With r2SCAN, we obtain for a Ga atom (bonded to 4 O; 3.51 Å from the defect) at interstitial H (charge -1; as H on metal; nearest metals In at 1.7 Å, Ga at 2.9 Å, In at 2.9 Å, Ga at 3.4 Å and Ga at 3.5 Å) in low-density a-InGaZnO₄ (ρ = 5.53 g/cm³) (remark: not checked against measurements; a learned potential made the glass; usually not the lowest form at this charge; includes a lasting rearrangement of the glass; without the cell's charged background, about 0.2 eV higher per unit of positive charge; with the core hole its sign may differ) an initial-state Ga 1s binding energy relative to the average for gallium in the defect-free film of -0.24 eV and a Ga 1s BE shift (initial state only, same atom, defective minus pristine) of 0.03 eV.